Computed values

formula & space group & system & method & remark & result \\
\hline
the gas-phase dissociative electron attachment e⁻ + CoCp(SMe2) → Co(SMe2)⁻ (rearranged) + Cp & - & - & PBE0-D3(BJ)//ωB97X-D3(BJ) & not checked against measurements & thermochemical onset at 0 K 1.85 eV \\
4H-SiC & P63mc & Ga on Si's site next to interstitial C, in its lowest form at each charge & DD-r2SCAN & not checked against measurements & min eig(P_ij), elastic dipole tensor, q = -1, E_F − E_VBM = 0 (positive for expansion) 13.4 eV; middle of the three eigenvalues of the elastic dipole P, charge state q = -1, Fermi level pinned at the VBM, P > 0 for expansion 22.1 eV; highest elastic dipole principal value for the defect with charge -1, Fermi level at the top of the valence band (expansion positive) 31.1 eV \\
pristine α-Al2O3(1-102) & - & ordered monolayer of the alcohol C10H5F17O (R-OH → RO* + H*, R = 1H,1H,2H,2H-perfluorodecyl, H* on a surface anion) & r2SCAN+rVV10 on rev-vdW-DF2 geometries & this kind of calculation missed its lab check & surface coverage that minimizes the energy per molecule (out of 2.05, 2.74 and 3.08) 2.05 molecules/nm² \\
AlP (F-43m) with 6.25% of the Al atoms replaced by Mg (1.5×10²¹ cm⁻³) & - & non-SOC calculation, ordered array of neutral impurities, host at its undoped r2SCAN lattice constants & TASK on r2SCAN geometries & the same calculation in HSE06 missed its lab check & calculated carrier-induced bandgap shift at matched hole density (undoped host, uniform neutralising background) 0.060 eV; optical effective mass of the undoped host with the same number of holes in a jellium background 0.658 m0; ħω_p (unscreened, undoped host with jellium background, equal hole density) 1.78 eV \\
bare (0001)-oriented cobalt surface & - & ordered monolayer of the carboxylic acid C13H10O2 (R-COOH → RCOO* + ½ H2, R = biphenyl-4-yl), surface density 4.76 molecules per nm², 2 in each cell & rev-vdW-DF2 & not checked against measurements; uncertain by about 0.2 μB & adsorption-induced change in the spin magnetic moment of the ferromagnetic slab -0.2 μB per molecule \\
amorphous GeSe & - & reaction Ge-Ge + H2O → Ge-OH + H-Ge of one molecule with one Ge-Ge bond, at one 2.59 Å bond picked for a low transition state and for a low product, with the attacked Ge bonded to 2 Se and 1 Ge, and the leaving Ge to 3 Se and 1 Ge at angles of 107°, 116° and 122° to the bond, with the molecule beside it, before it reacts & r2SCAN+rVV10 & a learned potential made the glass & Ge(attacked)–Ge(leaving) distance 2.53 Å; d(Ge–O) between the attacked atom and the O from the molecule 3.20 Å; separation between the incoming molecule's O and the transferred H 0.97 Å; d(Ge_leaving–H_transferred) 4.38 Å \\
non-crystalline In-Zn oxide of metal composition In:Zn = 5:1 & - & O atom (bonded to 4 In; 2.68 Å from the defect) at an O vacancy holding one H (charge +1; as H on metal; the missing O was bonded to 4 In; nearest metals In at 2.1 Å, In at 2.2 Å, In at 2.2 Å, In at 2.4 Å and In at 3.8 Å) & r2SCAN meta-GGA & not checked against measurements; a learned potential made the glass; includes a lasting rearrangement of the glass; without the cell's charged background, about 0.2 eV higher per unit of positive charge; with the core hole its sign may differ & initial-state ΔBE(O 1s) vs. the O mean in the defect-free film 0.06 eV; initial-state ΔBE(O 1s) vs. the same atom without the defect 0.07 eV \\
GaN & - & substitutional scandium on the gallium site adjacent to a missing gallium atom, charge -2, spin 1/2, about C1 symmetry, nucleus: N with 4 Ga at 1.95 to 1.96 Å, 2.97 Å from the atom with the most spin, the lower in isotropic coupling's size of 2 such & PBEsol on HSE06 geometries & - & isotropic hyperfine parameter A_iso of ¹⁴N 3.62 MHz; ¹⁴N anisotropic hyperfine constant b (A∥ = a + 2b) 2.29 MHz; ¹⁴N nuclear quadrupole coupling constant 0.05 MHz; atomic spin population (Voronoi partitioning) 0.043 electrons \\
bare (111)-oriented gold surface & - & ordered monolayer of the amine C6H7N (R-NH2 → RNH2*, R = phenyl), surface density 3.92 molecules per nm², 2 in each cell & rev-vdW-DF2 & not checked against measurements; without the herringbone reconstruction; not every molecule is bonded to the surface & reaction energy per molecule relative to the uncoated surface and gas-phase molecules (negative = favorable) -0.91 eV; reaction energy per unit area relative to the uncoated surface and gas-phase molecules (negative = favorable) -3.6 eV/nm² \\
wurtzite AlN & P63mc & B on Al's site next to interstitial N, charge +1, spin 1, about Cs symmetry, nucleus: N with 4 Al at 1.84 to 1.87 Å, 2.64 Å from the atom with the most spin & HSE06 hybrid DFT & the ground state is unsure & isotropic hyperfine parameter A_iso of ¹⁴N 3.13 MHz; ¹⁴N anisotropic hyperfine constant b (A∥ = a + 2b) 1.16 MHz; ¹⁴N nuclear quadrupole coupling constant -0.41 MHz; EFG asymmetry parameter η 0.76; atomic spin population (Voronoi partitioning) 0.042 electrons; s contribution to the site's PAW-sphere spin magnetisation 0.003 electrons \\
a-In2O3 & - & O atom (bonded to 4 In at 2.12 to 2.24 Å), quenched, defect-free, sample ID 6 & LAK on r2SCAN geometries & such values missed their lab check; a learned potential made the glass; the sign means little, as η is near 1 & ¹⁷O quadrupole coupling constant (C_Q) 2.31 MHz \\
the gas-phase dissociative electron attachment e⁻ + BCl2(hmds) → BCl2 + hmds⁻ & - & hmds: bis(trimethylsilyl)amido & ωB97M-V//ωB97X-D3(BJ) & not checked against measurements & thermochemical onset at 0 K 3.12 eV \\
O interstitial near the HfO2–Si(001) interface & - & 0.9 Å into the amorphous HfO2 from interface 2, the lower (001) face of Si against HfO2, bonded to 1 Hf + 1 Si at charge 0, bonded to 1 Hf + 1 Si at charge -2 & TASK & one site in one model; shallow levels aren't counted; the defect moves or rebonds away from this site & stable charge state throughout the Si band gap 0.00 e \\
gas-phase dissociation Y(NEtMe)2(OH)⁻ → Y(NEtMe)2⁻ + OH & - & - & ωB97M-V//ωB97X-D3(BJ) & not checked against measurements & fragmentation energy at 0 K 5.01 eV \\
the reactant complex of the gas-phase insertion IrH(CO)4 + SiF2 → Ir(SiHF2)(CO)4 & - & singlet & PBE0-D3(BJ)//ωB97X-D3(BJ) & not checked against measurements & 298 K enthalpy referenced to the isolated reactants -14.4 kJ mol⁻¹ \\
amorphous Ga-Zn oxide (Ga:Zn = 5:1) & - & O atom (bonded to 2 Ga and 1 Zn; 2.91 Å from the defect) at an O vacancy with one H 3.9 Å away (charge -1; as H on metal; the missing O was bonded to 2 Ga and 2 Zn; the metals nearest to the vacant site are Ga at 1.4 Å, Ga at 1.7 Å, Ga at 2.1 Å, Ga at 3.0 Å and Ga at 3.6 Å) & r2SCAN meta-GGA & such values missed their lab check; a learned potential made the glass; metals trap two of the electrons & ¹⁷O quadrupole coupling constant (C_Q) 4.12 MHz; EFG asymmetry parameter η 0.49 \\
α-cristobalite SiO2(101) with a single-silanol density of 4.9 nm⁻² & - & reaction O-BMe2* + NH3 → O-BMe(NH2)* + CH4 (co-reactant's ligand exchange; following O-H* + BMe3 → O-BMe2* + CH4; the grafted B is bonded to one O of the surface), computational cell spanning 1.63 nm^2 & transition-state theory on RPBE//r2SCAN+rVV10 & r2SCAN+rVV10 missed its lab check on barriers & lg(k/s⁻¹) for passage over the barrier from the adsorbed state at 300 °C -1.7; lg(k/s⁻¹) for passage over the barrier from the adsorbed state at 400 °C 0.3 \\
amorphous oxide with a metal composition of In:Ga:Zn = 2:3:1 & - & In atom (bonded to 5 O; 3.14 Å from the defect) at an O vacancy (charge +2; the missing O was bonded to 1 In and 2 Ga; nearest metals Ga at 2.2 Å, In at 2.2 Å, Ga at 2.8 Å, Zn at 3.0 Å and In at 3.1 Å) & r2SCAN meta-GGA & not checked against measurements; a learned potential made the glass; without the cell's charged background, about 0.2 eV higher per unit of positive charge; with the core hole its sign may differ & initial-state ΔBE(In 1s) vs. the In mean in the defect-free film 0.25 eV; initial-state ΔBE(In 1s) vs. the same atom without the defect -0.03 eV \\
8-formula-unit BaZrO3 perovskite supercell with 1 Zn substituted for Zr and 2 La for Ba & - & lowest-energy configuration found, zero stress, space group P1, pseudocubic axes a ≤ b ≤ c, single-domain response at 0 K and constant strain & r2SCAN+rVV10 with PBEsol's Born charges and ε∞ & this method missed its lab check; the cell is polar, so this may be a frozen ferroelectric's response & smallest principal value of the zero-frequency dielectric tensor 38.1; median eigenvalue of the static permittivity tensor ε_s 39.7; largest principal component of the total (electronic + ionic) static dielectric tensor 49.5 \\
amorphous oxide with a metal composition of In:Ga:Zn = 2:1:2 & - & O atom (neighbours Zn at 2.05 Å (which has 4 O), In at 2.10 Å (4 O), In at 2.15 Å (6 O), In at 2.17 Å (4 O); 2.68 Å from the defect) at an O vacancy with one H 2.2 Å away (charge -1; as H on metal; the missing O was bonded to 3 In and 1 Ga; the metals nearest to the vacant site are Ga at 1.6 Å, In at 2.2 Å, In at 2.5 Å, In at 2.5 Å and Ga at 3.4 Å) & r2SCAN meta-GGA & such values missed their lab check; a learned potential made the glass; it may ionize in a larger cell; metals trap two of the electrons, and in HSE06 such forms are almost never as stable as charge +1 & ¹⁷O quadrupole coupling constant (C_Q) -1.67 MHz; EFG asymmetry parameter η 0.14 \\
RuAl & Pm-3m, No. 221 & kink in the [1-11]-oriented step on the (110) surface, no reconstruction, vicinal (10 7 -2) cell with kinks every 12.0 Å along the step and 8.9 Å terraces, kink holding 0.5 more Al atoms than bulk plus terraces & DFT (PBEsol) & may include a rearrangement that the flat terrace's cell can't make & relaxation-induced lowering of the kink energy ε_k -30 meV \\
an N dangling bond (backed by two Si) near the interface of Si3N4 on the polar faces of Al0.25Ga0.75N & - & 2.4 Å into the amorphous Si3N4 from interface 2, the N face, (000-1), of Al0.25Ga0.75N against Si3N4, total charge 0, reaction: N-H + H′2 → N-H′ + HH′ & r2SCAN+rVV10 & one path at one site in one model; an end point may not be fully relaxed; the path dips below its end; not checked against measurements & ΔE of the final state (reference: passivated site alone at q = 0 and free H2) 0.24 eV \\
isolated Co adatom on 2 ML of pseudomorphic Cu on Ir(111) & - & - & r2SCAN+rVV10 & the added element's arrangement is assumed & adatom–surface-atom exchange energy -0.232 eV \\
GaAs(110) fully covered with Ga–OH and As–H groups (one adsorbate per top-layer Ga or As) & - & band of the symmetric C-H stretch of CH3 bonded to Si (3 modes per cell) at the reacting site after the step O-H* + SiMe3(NMe2) → O-SiMe3* + HNMe2, slab model with a cell area of 1.4 nm² & DFT (PBEsol) & the product may have lower forms & mean harmonic wavenumber weighted by IR intensity 2931 cm-1 \\